First-principles data

formula; symmetry; functional; remark; energy of mixing from KAg3ZrSe4 and KAg3ZrS4 in the P-43m structure [meV/atom]
rhombohedral ZrAg₃KSeS₃; #160; MS-PBEl; doubtful: the cell and its end members may not have kept one structure; -4.191